First-principles data

At the PBEsol on r2SCAN+rVV10 geometries level, anatase TiO2 with 1 Bi for Ti and 1 F for O in 16 formula units (lowest arrangement found, stress-free, space group P1, the ideal anatase cell's axes a ≤ b) (remark: not checked against measurements; functionals give different space groups) shows a mean Born effective charge Z*_aa of O of -3.06 e, a bb component of the Born effective charge tensor averaged over O sites of -3.26 e, a mean oxygen Born dynamical charge along c of -2.86 e, a mean Born effective charge Z*_aa of F of -3.79 e, a bb component of the Born effective charge tensor averaged over F sites of -0.90 e and a mean fluorine Born dynamical charge along c of -0.95 e.
At the PBEsol on r2SCAN+rVV10 geometries level, anatase TiO2 with 1 B for Ti and 1 interstitial H in 16 formula units (lowest arrangement found, stress-free, space group P1, the ideal anatase cell's axes a ≤ b) (remark: not checked against measurements) shows a mean Born effective charge Z*_aa of O of -3.14 e, a bb component of the Born effective charge tensor averaged over O sites of -3.07 e, a mean oxygen Born dynamical charge along c of -2.71 e, a mean Born effective charge Z*_aa of H of 0.99 e, a bb component of the Born effective charge tensor averaged over H sites of 1.09 e and a mean hydrogen Born dynamical charge along c of 0.58 e.
According to PBEsol on r2SCAN+rVV10 geometries, (K,Ta)-substituted perovskite BaTiO₃ with 4 K_Ba and 4 Ta_Ti in a 8-f.u. cell (one quasi-random cell, stress-free, space group Cc, pseudocubic axes a ≤ b ≤ c) (remark: not checked against measurements) has a mean Born effective charge Z*_aa of O of -3.11 e, a bb component of the Born effective charge tensor averaged over O sites of -3.03 e and a mean oxygen Born dynamical charge along c of -3.03 e.